First-principles data

crystal; symmetry; system; theory; result
rhombohedral Mg₄SiGe; R-3m, #166; (0001)-plane biaxial strain: +1.6%; PBE; "lattice parameter a 4.590 Å; c-axis length 21.96 Å; ρ_calc 2.461 g/cm3; average distance from each atom to its closest neighbor 2.752 Å; smallest first-neighbour distance of germanium 2.762 Å; longest Ge–neighbour distance in the first coordination sphere 2.804 Å"
cubic NbMo₃N₄; Pm-3m, #221; -; SevenNet-l3i5 (machine-learned potential); "single-crystal elastic constant C11 540.9 GPa; single-crystal elastic constant C12 217.6 GPa; single-crystal elastic constant C44 -40.58 GPa"
orthorhombic W₂Se₃Te; Pmn2₁, #31; -; HSE06; calculated bandgap energy 1.27 eV
Hf3Zr3CN5; Cm; -; PBE; "lattice parameter a 12.27 Å; cell length b 3.189 Å; c-axis length 7.793 Å; ρ_calc 10.22 g/cm3; average distance from each atom to its closest neighbor 2.276 Å; angle β between the conventional lattice vectors a and c 108.1 deg"